[r2SCAN+rVV10] a bilayer of GaSe-type GaInSe2 (Se-In-Ga-Se from the bottom) on ZrSe2 in AbC CaaC stacking, sites lettered from the bottom, anions in capitals, strained to a common lattice (remark: not checked against measurements): energy relative to AbC AbbA stacking = 75.79 meV per unit cell, interlayer spacing between the facing atomic planes = 3.747 Å, electrostatic potential step (vacuum above minus below) = 363.8 mV
[r2SCAN+rVV10] a bilayer of GaSe-type Ga2SSe (Se-Ga-Ga-S from the bottom) on ZrS2 with its upper layer shifted 1/6 of the cell's long diagonal from AbC CaaC stacking, sites lettered from the bottom, anions in capitals, strained to a common lattice, AbC AbbA is at 1/3 (remark: not checked against measurements): energy relative to AbC AbbA stacking = 43.67 meV per unit cell, interlayer spacing between the facing atomic planes = 3.469 Å, electrostatic potential step (vacuum above minus below) = -94.6 mV
[r2SCAN+rVV10] bilayer of GaSe-type Ga2SeTe (Te-Ga-Ga-Se from the bottom) on ZrSe2 in AbC CaaC stacking, anion positions in capital letters, lowest plane first, strained to remove the lattice mismatch (remark: not checked against measurements; rough, as the gap is nearly or fully closed): energy relative to AbC AbbA stacking = 79.00 meV per unit cell, interlayer spacing between the facing atomic planes = 3.948 Å, electrostatic potential step (vacuum above minus below) = -168.6 mV
[DFT-LDA] bilayer of GaSe-type Ga2SSe (Se-Ga-Ga-S from the bottom) on SnS2 midway between AbC AbbA and AbC BccB stacking, anion positions in capital letters, lowest plane first, strained to remove the lattice mismatch (remark: not checked against measurements): energy relative to AbC AbbA stacking = 17.17 meV per unit cell, interlayer spacing between the facing atomic planes = 3.102 Å, electrostatic potential step (vacuum above minus below) = -120.5 mV
[rev-vdW-DF2] bilayer of GaSe-type GaInS2 (S-In-Ga-S from the bottom) on SnSe2 in AbC BccB stacking, anion positions in capital letters, lowest plane first, strained to remove the lattice mismatch (remark: not checked against measurements; sensitive to the choice of valence shells): energy relative to AbC AbbA stacking = 6.10 meV per unit cell, interlayer spacing between the facing atomic planes = 3.059 Å
[HSE06-D3(BJ) on r2SCAN+rVV10 geometries] a bilayer of GaSe-type Ga2SSe (Se-Ga-Ga-S from the bottom) on PtSe2 midway between AbC AbbA and AbC BccB stacking, sites lettered from the bottom, anions in capitals, strained to a common lattice (remark: not checked against measurements; sensitive to the layer spacing, which this method didn't relax): energy relative to AbC AbbA stacking = 27.95 meV per unit cell
[DFT-LDA] bilayer of GaSe-type Ga2SSe (S-Ga-Ga-Se from the bottom) on HfS2 in AbC CaaC stacking, anion positions in capital letters, lowest plane first, strained to remove the lattice mismatch (remark: not checked against measurements): energy relative to AbC AbbA stacking = 65.54 meV per unit cell, interlayer spacing between the facing atomic planes = 3.536 Å, electrostatic potential step (vacuum above minus below) = 361.0 mV